[LAK on r²SCAN geometries] amorphous InGaZnO4 of low density (5.24 g/cm³), O atom (of a hydroxyl; neighbours Zn at 2.01 Å (which has 4 O), Zn at 2.06 Å (5 O), In at 2.45 Å (6 O); H at 0.975 Å; 0.98 Å from the defect) at interstitial H (charge -1; as a hydroxyl; nearest metals Ga at 2.4 Å, Zn at 2.5 Å, Zn at 2.5 Å, In at 2.6 Å and In at 3.1 Å) (remark: such values missed their lab check; a learned potential made the glass; metals trap two of the electrons, and in HSE06 such forms are almost never as stable as charge +1; includes a lasting rearrangement of the glass): quadrupole coupling C_Q of ¹⁷O = -6.32 MHz, field-gradient asymmetry η = 0.04